Task: estimate the AM05 result for PtPdSn4 (space group P4/mmm).
Answer: formation energy -0.5 eV/atom

Task: estimate the PET-OMat-S (machine-learned potential) result for B1 Se1 Ti1 Zr1 (space group No. 160).
Answer: GH 85.53 GPa, aggregate Young's modulus Y (VRH) 210.5 GPa, C11 221.3 GPa, C12 64.33 GPa, C13 94.74 GPa and C33 226.2 GPa

Task: estimate the GLLB-SC result for Cd1 Se1 Te1 Zn1 (space group No. 25) (+3% biaxial strain in the (001) plane).
Answer: computed direct band gap 1.223 eV

Q: What does HSE06 give for Al1 As3 Ga1 Y1 (space group No. 20)?
A: The cell parameter a is 6.067 angstrom, the unit-cell parameter c is 5.954 angstrom, the mass per unit volume is 4.309 g/cm³, the mean nearest-neighbour (NN) spacing is 2.529 angstrom and the mean bond length at the Al site for 4-fold coordination is 2.505 angstrom.

Task: estimate the MACE-MPA-0 (machine-learned potential) result for MoCrN (space group P4/nmm).
Answer: incompressibility 270 GPa

Q: What does r2SCAN give for Rh3 V2 (space group No. 71) (at 16 GPa)?
A: The cell parameter a is 2.674 angstrom, the unit cell dimension b is 3.509 angstrom, the unit-cell parameter c is 13.64 angstrom, the mass per unit volume is 10.65 g/cm³, the mean nearest-neighbour (NN) spacing is 2.542 angstrom and the minimum first-shell distance around V is 2.520 angstrom.

Task: estimate the MACE-MPA-0 (machine-learned potential) result for SrNiGaGe2 (space group I4mm).
Answer: GH 37.11 GPa, aggregate Young's modulus Y (VRH) 94.14 GPa, C11 114.2 GPa, C12 35.80 GPa, C13 46.49 GPa and C33 126.8 GPa

Q: What does rMS-RPBEl give for Zn3Al (space group P63/mmc) (remark: doubtful: it includes the strain energy of another functional's geometry)?
A: The formation energy is 0.0 eV/atom.